Computed values

DFT (PBE) gives As2O6Pb (P-31m) a C44 of 42.93 GPa, a Poisson's ratio (Voigt–Reuss–Hill average) of 0.292, a polycrystalline longitudinal sound velocity of 5.435 km s⁻¹, a polycrystalline shear wave velocity of 2.943 km s⁻¹ and an elastic Debye temperature θD of 409.4 K.